Relaxed structures from a DFT study of B on Si's site next to interstitial H in HfSiO4 (I41/amd)

They can include metastable forms, forms that only their symmetry keeps from distorting, and reference structures, such as a clean host or a free molecule. Many lattices were held, and may come from another functional. Learned potentials proposed many of the starting structures, and made any amorphous part.

A supercell with the defect (1 B, 1 H, 30 Hf, 120 O and 29 Si atoms, charge +1, net moment 1 μB), relaxed in HSE06:
181
Lattice="9.8718 3.2906 8.9562 3.2906 -9.8718 -8.9562 -3.2906 9.8718 -8.9562" pbc="T T T"
O -0.005 0.429 -16.759
Si -0.002 1.645 -15.679
O 1.182 -1.648 -15.262
O 1.211 1.639 -14.597
Hf 3.278 1.658 -14.178
O 3.271 -0.436 -13.781
O 0.018 3.725 -13.1
Si 3.284 -1.645 -12.688
Hf -0.003 1.645 -12.69
O 2.075 -4.939 -12.275
O 2.073 1.644 -12.28
O 4.497 1.633 -12.281
O 4.494 -1.656 -11.612
O 2.068 -1.647 -11.609
Si 3.295 -4.933 -11.201
Si 3.285 1.64 -11.197
Hf 0.003 4.941 -11.188
O -0.005 0.428 -10.783
O 6.575 0.427 -10.811
O 0.004 2.86 -10.783
O 6.572 2.85 -10.796
O 3.305 -6.148 -10.12
O 3.289 -3.723 -10.114
O 3.282 0.431 -10.113
O 3.286 2.859 -10.119
Hf 3.29 -8.227 -9.705
Hf 3.29 -1.644 -9.702
Si 0 1.644 -9.705
Si 6.569 1.637 -9.718
Hf 3.293 4.922 -9.717
O 1.204 -1.652 -9.288
O 5.365 -1.647 -9.305
O -1.207 4.944 -9.289
O 5.359 4.94 -9.287
O 1.225 4.952 -9.283
O 5.382 -4.918 -8.641
O 1.211 1.645 -8.62
O 5.358 1.639 -8.633
O 7.781 1.635 -8.635
O -1.218 8.233 -8.609
Hf 3.322 -4.933 -8.227
Si 6.582 -1.645 -8.227
Hf 3.285 1.649 -8.208
Si 0.005 4.945 -8.207
Si 6.577 4.931 -8.212
O 3.294 -7.011 -7.804
O 3.292 -2.858 -7.798
O 3.289 -0.428 -7.799
O 3.288 3.759 -7.814
O 3.304 6.222 -7.735
O 6.587 -2.856 -7.139
O 6.578 -0.434 -7.139
O 0.001 3.73 -7.127
O 6.58 3.72 -7.131
O 6.572 6.15 -7.129
O 0.01 6.163 -7.124
Hf 6.596 -4.929 -6.73
Si 3.296 -1.642 -6.719
Hf -0.001 1.646 -6.722
Hf 6.568 1.639 -6.726
Si 3.294 4.956 -6.714
Hf -0.098 8.228 -6.694
O 2.115 -4.936 -6.307
O 4.526 -4.93 -6.313
O 8.641 1.64 -6.312
O 2.075 1.654 -6.307
O 4.496 1.658 -6.311
O 2.155 8.198 -6.09
O 4.453 8.458 -6.107
O 2.082 -1.644 -5.634
O 4.506 -1.64 -5.635
O 8.661 -1.649 -5.637
O 2.076 4.946 -5.641
O 4.51 4.932 -5.641
O 8.656 4.942 -5.641
Si 3.329 -4.93 -5.216
Hf 6.584 -1.646 -5.239
Si 9.838 1.64 -5.217
Si 3.287 1.66 -5.222
Hf -0.004 4.927 -5.223
Hf 6.585 4.923 -5.222
B 3.3 8.245 -5.048
O 6.582 -6.147 -4.815
O 6.59 -3.72 -4.819
O -0.005 0.431 -4.815
O 6.576 0.428 -4.818
O 0 2.857 -4.815
O 6.579 2.856 -4.814
O -0.019 7.02 -4.827
O 6.599 7.02 -4.83
O 3.322 7.083 -4.254
O 3.24 9.376 -4.189
O 3.304 -3.716 -4.137
O 9.872 -3.739 -4.14
O 3.29 0.444 -4.138
O 9.86 0.426 -4.137
O 3.288 2.878 -4.146
O 9.856 2.856 -4.144
Hf 3.294 4.973 -3.766
Si 6.585 -4.933 -3.737
Hf 9.871 -1.656 -3.729
Hf 3.299 -1.635 -3.723
Si -0.001 1.645 -3.732
Si 6.578 1.641 -3.736
Si 6.591 8.226 -3.734
O 1.219 -1.635 -3.317
O 5.37 -1.646 -3.323
O 7.799 -1.649 -3.324
O 7.795 4.937 -3.325
O 1.214 4.956 -3.333
O 5.37 4.95 -3.331
O 7.797 -4.94 -2.652
O 1.213 1.643 -2.651
O 5.371 8.232 -2.667
O 5.375 -4.93 -2.649
O 5.368 1.644 -2.65
O 7.788 1.639 -2.648
O 7.802 8.222 -2.649
Si 6.585 -1.647 -2.252
Hf 3.285 8.229 -2.283
Hf 9.875 -4.947 -2.242
Hf 9.868 1.639 -2.232
Hf 3.287 1.659 -2.24
Si 6.58 4.941 -2.245
O 3.297 6.16 -1.873
O 3.31 -2.851 -1.807
O 9.856 -2.865 -1.812
O 3.314 -0.427 -1.807
O 9.858 -0.441 -1.808
O 3.296 3.734 -1.842
O 6.584 -2.852 -1.151
O 6.585 -0.442 -1.153
O 6.58 3.724 -1.165
O 6.586 6.151 -1.161
O 6.578 10.305 -1.163
Hf 6.573 1.659 -0.765
Si 3.303 4.952 -0.772
Si 9.866 -1.654 -0.728
Si 3.302 -1.639 -0.723
Hf 6.579 8.227 -0.75
O 4.505 8.229 -0.352
O 11.081 -4.938 -0.337
O 2.078 1.641 -0.335
O 8.641 1.623 -0.322
O 4.508 1.651 -0.333
O 11.094 -1.661 0.345
O 8.659 4.933 0.334
O 4.512 4.95 0.317
O 8.664 -1.652 0.391
O 4.504 -1.644 0.399
Hf 6.586 -1.644 0.69
Si 3.292 1.644 0.746
Hf 6.586 4.942 0.743
Hf 6.554 11.515 0.73
Si 9.864 1.63 0.751
O 6.589 2.842 1.15
O 6.521 0.386 1.191
O 6.585 7.013 1.154
O 6.581 9.442 1.155
O 3.304 0.425 1.831
O 9.866 0.408 1.831
O 9.863 2.843 1.836
O 3.288 2.859 1.825
Si 6.554 1.639 2.232
Si 6.582 8.227 2.236
Hf 9.98 -1.672 2.256
O 5.375 4.925 2.643
O 7.798 4.93 2.646
H 7.857 -0.443 2.939
O 7.791 1.526 3.291
O 5.358 1.66 3.323
O 7.795 8.228 3.32
Hf 9.897 1.656 3.735
Si 6.586 4.92 3.73
O 9.917 -0.431 4.138
O 6.598 3.693 4.797
Hf 6.568 1.606 5.21
O 8.658 1.631 5.615
O 8.658 4.937 6.306
Si 9.865 1.645 6.709
O 9.857 2.857 7.793
